Simulation summary

| Formula | System | Theory | Remark | Most stable charge state over the full Si bandgap [e] |
|---|---|---|---|---|
| interstitial O near the interface of SiO2 on Si(001) under 1.5% biaxial compression | 8.1 Å into the Si from interface 1, bonded to 2 Si at charge 0 | TASK | one site in one model; shallow levels aren't counted | 0.00 |
| N dangling bond (back-bonded to two Si atoms) with added F near the Si4O5N2/Si(001) interface | depth in a-Si4O5N2 = 4.5 Å, relative to interface 2 | DFT-HSE06 | one site in one model; shallow levels aren't counted; a lower structure may be missing | 0.00 |